| formula | symmetry | theory | result | measured |
|---|---|---|---|---|
| stibnite antimony trisulfide | #62 | revPBE+D3, Reuss's bound, as under hydrostatic pressure | bulk elastic modulus 38 GPa | bulk modulus = 26.9 GPa |
| CrF3 | R-3c | GGA-PBE | formation enthalpy -2.65 eV atom⁻¹ | formation enthalpy = -1159 kJ/mol (hexagonal, 298 K) |